Simulation summary

Q: What does the study of doping limits (r2SCAN, against HSE06's band edges) give for defect chalcopyrite cadmium gallium telluride?
A: The p-type doping limit above the valence-band top is 0.38 eV and the n-type doping limit below the conduction-band bottom is 0.50 eV.